DFT results

ωB97X-D3(BJ) run on gaseous MoBr2(CO)2⁺, doublet, cation of: dibromodicarbonylmolybdenum finished: lowest integrated Hirshfeld spin density on a single carbonyl ligand = 0.02, highest CO ligand spin population (Hirshfeld) = 0.05
ωB97X-D3(BJ) run on gaseous IrMe(CO)4⁻, doublet, anion of: tetracarbonyl(methyl)iridium finished: lowest integrated Hirshfeld spin density on a single carbonyl ligand = 0.02, highest CO ligand spin population (Hirshfeld) = 0.69
ωB97X-D3(BJ) run on gaseous PtBr(CO)2, name: bromodicarbonylplatinum finished: lowest integrated Hirshfeld spin density on a single carbonyl ligand = 0.10, highest CO ligand spin population (Hirshfeld) = 0.11
ωB97X-D3(BJ) run on gaseous IrF(CO)2⁺, doublet, cation of: dicarbonylfluoroiridium finished: lowest integrated Hirshfeld spin density on a single carbonyl ligand = 0.00, highest CO ligand spin population (Hirshfeld) = 0.01
ωB97X-D3(BJ) run on gaseous Ru(chd)(CO)2⁻, doublet, anion of: dicarbonyl(1,3-cyclohexadiene)ruthenium finished: lowest integrated Hirshfeld spin density on a single carbonyl ligand = 0.14, highest CO ligand spin population (Hirshfeld) = 0.15
ωB97X-D3(BJ) run on gaseous Fe(C2Me2)(CO)3⁻, doublet, anion of: (2-butyne)tricarbonyliron finished: lowest integrated Hirshfeld spin density on a single carbonyl ligand = -0.02, highest CO ligand spin population (Hirshfeld) = -0.01
ωB97X-D3(BJ) run on gaseous CoMe(CO)4⁺, doublet, cation of: tetracarbonyl(methyl)cobalt finished: lowest integrated Hirshfeld spin density on a single carbonyl ligand = 0.00, highest CO ligand spin population (Hirshfeld) = 0.03
ωB97X-D3(BJ) run on gaseous FeCl2(CO)3, name: tricarbonyldichloroiron (remark: a ground state's spin is unsure) finished: lowest integrated Hirshfeld spin density on a single carbonyl ligand = 0.03, highest CO ligand spin population (Hirshfeld) = 0.04
ωB97X-D3(BJ) run on gaseous RhCl(CO)2⁺, doublet, cation of: dicarbonylchlororhodium finished: lowest integrated Hirshfeld spin density on a single carbonyl ligand = 0.00, highest CO ligand spin population (Hirshfeld) = 0.02
ωB97X-D3(BJ) run on gaseous RhF(CO)2⁻, doublet, anion of: dicarbonylfluororhodium finished: lowest integrated Hirshfeld spin density on a single carbonyl ligand = 0.16, highest CO ligand spin population (Hirshfeld) = 0.17
ωB97X-D3(BJ) run on gaseous Ru(cod)(CO)2⁻, doublet, anion of: dicarbonyl(1,5-cyclooctadiene)ruthenium finished: lowest integrated Hirshfeld spin density on a single carbonyl ligand = 0.16, highest CO ligand spin population (Hirshfeld) = 0.28
ωB97X-D3(BJ) run on gaseous IrCl(CO)3⁻, doublet, anion of: tricarbonylchloroiridium finished: lowest integrated Hirshfeld spin density on a single carbonyl ligand = 0.11, highest CO ligand spin population (Hirshfeld) = 0.32